amorphous InGaZnO4 (cooled at 3 K/ps), In atom (with a share of the trapped electrons; neighbours O at 2.10, 2.10, 2.14, 2.29 and 2.32 Å; nearest metal Ga at 2.99 Å; 2.0 Å from the defect) at an O vacancy (charge 0; the missing O was bonded to 3 In and 1 Zn; nearest metals In at 1.4 Å, In at 2.0 Å, In at 2.7 Å, Zn at 2.7 Å and Ga at 3.1 Å) by r2SCAN (remark: a learned potential made the glass; it may ionize in a larger cell) => increase in s-electron count within the atomic sphere relative to the same atom without the defect 0.05